Crystal	Space group	System	Method	Remark	Relaxation energy (charge -2, from the geometry of charge -3) [eV]
HfO2	Pca21	vacancy of Hf, net spin 0 μB at charge -2 and 1 μB at charge -3, in a metastable form at charge -3	HSE06	a lower electronic state was found; one charge is never the lowest (negative U); such values missed their lab check	2.81